First-principles data

Within r2SCAN+rVV10, Cu at the Al position (Cu$_{Al}$) in beta-dialuminium titanium pentaoxide (Cmcm) (substitution level 1/12) is found to have a substitution energy E$_{sub}$ of 7.68 eV. Within SevenNet-l3i5 (machine-learned potential), Zn at the Mg position (Zn$_{Mg}$) (next to 7 Ag, 4 Mg and 3 Pd) in Ag$_{3}$Pd$_{2}$Mg$_{4}$ (P-3m1) (substitution level 1/16) is found to have a substitution energy E$_{sub}$ of 0.25 eV.